| Crystal | Space group | Method | Remark | Result |
|---|---|---|---|---|
| C<sub>30</sub>H<sub>30</sub>CoF<sub>6</sub>N<sub>6</sub>O<sub>2</sub> | P-1 | r2SCAN+rVV10 shifted to the HSE06 gap | - | long-wavelength refractive index 1.69; electronic dielectric constant 2.84; index of refraction at 589 nm 1.72; birefringence in the long-wavelength limit 0.179; birefringence Δn at 589 nm 0.204; V-number 26 |
| OsCsC<sub>3</sub>O<sub>3</sub>Cl<sub>3</sub> | P2<sub>1</sub>/c | r2SCAN + spin-orbit coupling | - | valence-band spin-splitting energy 0.00 meV; valence-band spin-splitting coefficient α 0.00 eV Å; SOC-induced conduction-band spin splitting 0.00 meV; conduction-band spin-splitting coefficient α 0.00 eV Å |
| lithium titanium sulfide (LiTi<sub>3</sub>S<sub>6</sub>) | P-3m1 | r2SCAN+rVV10 | metallic, and in good metals electrons carry most of the heat | ratio of bulk modulus to shear modulus 1.42; speed of sound (longitudinal) 5.48 km/s; transverse acoustic velocity 3.30 km/s; average sound velocity 3.65 km/s; Debye temperature (Θ<sub>D</sub>) 417 K; amorphous limit of the lattice thermal conductivity 0.99 W m⁻¹ K⁻¹ |
| cesium potassium silver antimonide (CsK<sub>3</sub>Ag<sub>2</sub>Sb<sub>2</sub>) | Pm | r2SCAN+rVV10 | - | V<sub>zz</sub>(Cs) -6.21 ×10²¹ V/m²; (V<sub>xx</sub> − V<sub>yy</sub>)/V<sub>zz</sub> at the Cs site 0.05; magnitude of the Cs quadrupole coupling constant 0.515 MHz; highest NQR transition frequency for Cs 0.110 MHz; V<sub>zz</sub>(Ag) -18.9 ×10²¹ V/m²; (V<sub>xx</sub> − V<sub>yy</sub>)/V<sub>zz</sub> at the Ag site 0.14 |
| magnesium manganese telluride (MgMnTe<sub>4</sub>) | P2<sub>1</sub>/c | r2SCAN+rVV10 | - | separation of the two highest valence bands in the VBM spin channel 0.65 eV |
| Hf-Zr-Pd-Ga compound HfZrPd<sub>4</sub>Ga<sub>2</sub> | P-6m2 | r²SCAN | - | Pd–Ga nearest-neighbor distance 2.58 angstrom; Hf–Pd nearest-neighbor distance 2.83 angstrom; Zr–Pd nearest-neighbor distance 2.84 angstrom |
| Eu-Pb-Bi compound EuPb<sub>2</sub>Bi | P4/mmm | r2SCAN+rVV10 | - | density of electronic states at ε<sub>F</sub> 0.63 per eV per atom |
| NaBi3O4At2 | Amm2 | HSE | - | computed minimum direct band gap 2.33 eV; computed band gap with SOC 0.95 eV; computed smallest direct gap including spin–orbit coupling (SOC) 1.01 eV |
| potassium terbium dysprosium selenide (K<sub>2</sub>TbDySe<sub>4</sub>) | P2/m | r2SCAN+rVV10 | - | average Bader volume per K atom 21.1 Å^3; average Bader volume per Tb atom 17.0 Å^3; average Bader volume per Dy atom 16.6 Å^3; average Bader volume per Se atom 38.1 Å^3 |
| Pd6PtAu3 | Pbam | r²SCAN | - | resistivity–mean free path product along the worst axis 16.7 ×10⁻¹⁶ Ω m²; current spin polarization 19 % |
| Ba-Au-Sn compound Ba<sub>3</sub>Au<sub>2</sub>Sn<sub>2</sub> | C2/m | r²SCAN | - | formation enthalpy -0.8 eV atom⁻¹ |
| Ta-Rh-Ga compound TaRh<sub>5</sub>Ga<sub>4</sub> | P4/mmm | r²SCAN | - | G-modulus 94.6 GPa; modulus of elasticity 249 GPa; Poisson's ratio (μ) 0.32; density 11.6 g/cm3; inverse volume compressibility 224 GPa; A^U 0.07 |